According to DFT-HSE06, zinc substituting for hafnium near the interface of amorphous HfO₂ on amorphous InGa₃Zn₂O₈ (6-coordinated site (all O) in amorphous HfO₂, 0.9 Å away from interface 2) (remark: one site in one model; a metastable level; the glass itself may hold the carrier; includes a wider rearrangement of the stack; involves a charge at which the stack's own anions bond to each other; not converged with the cell's size; this method missed its lab check; includes rebonding) has a vertical trap level ET − EV(a-InGa₃Zn₂O₈) for charge +1 → 0 of 3.18 eV, an E_relax after vertical transition (+1 → 0) of 2.88 eV and a ΔQ between the relaxed geometries of charge states +1 and 0 of 26.2 amu^½ Å.